DFT results

With r2SCAN+rVV10, we obtain for a Mo atom (bonded to 5 C, and to 4 Ru of the surface) of intact adsorbed Mo(C6H6)2 on clean Ru(0001) (surface coverage 0.99 nm⁻²) (remark: partly dissociated, with a bond stretched by over 18%; at best metastable, as a reacted form is lower) a Mo-C bond length (min) of 2.26 angstrom, a maximum bond distance r_max(Mo–C) of 2.49 angstrom, a shortest Mo–Ru_surf bond distance of 2.42 angstrom, a maximum Mo–Ru bond distance to the substrate of 3.05 angstrom and a z coordinate relative to the highest non-hydrogen atom of the slab without adsorbate of 2.0 angstrom.
With r2SCAN+rVV10, we obtain for a Mo atom (in C5MoO5; bonded to 5 C, and to 3 Al of the surface) of the adsorbed product of the step Mo(CO)6 → Mo(CO)5* + CO* on clean Al(111) (surface coverage 0.91 nm⁻²) (remark: the product may have lower forms) a Mo-C bond length (min) of 1.99 angstrom, a maximum bond distance r_max(Mo–C) of 2.05 angstrom, a shortest Mo–Al_surf bond distance of 3.02 angstrom, a maximum Mo–Al bond distance to the substrate of 3.05 angstrom and a z coordinate relative to the highest non-hydrogen atom of the slab without adsorbate of 2.7 angstrom.